| formula | space group | theory | ΔH_f [eV per atom] |
|---|---|---|---|
| Ba2CuTeO6 | I4/mmm | r2SCAN+U | -2.09 |
| RbHg2 | Imma | DFT (r2SCAN) | -0.29 |
| Cr2SeSCl2 | Pmm2 | r2SCAN+rVV10 | -1.22 |
| Ba6RhPdAg2 | P21/c | DFT (r2SCAN) | -0.28 |
| Ni5CoSe8 | F-43m | DFT (r2SCAN) | -0.36 |
| YSc4In5 | P4/mmm | DFT (r2SCAN) | -0.55 |
| Hf5Fe4Ru | P4/mmm | DFT (r2SCAN) | -0.28 |
| C18H10Cl8CuF4N2S2 | P-1 | r2SCAN+rVV10 | -0.27 |
| BaSnBr6 | C2/m | r2SCAN+rVV10 | -1.36 |
| Rh2CuAl8 | C2/m | DFT (r2SCAN) | -0.48 |
| C20H20Cl14Hg3N4 | P-1 | r2SCAN+rVV10 | -0.29 |
| Rb2AgPbCl6 | P21/c | r2SCAN+rVV10 | -1.56 |
| Heusler NdAu2In | - | DFT (r2SCAN) | -0.76 |
| KCe2Ag3S6 | C2/m | r2SCAN+rVV10 | -1.21 |
| LaZn2InAl | I-4m2 | DFT (r2SCAN) | -0.49 |
| LaFeCuAl5 | Imm2 | DFT (r2SCAN) | -0.37 |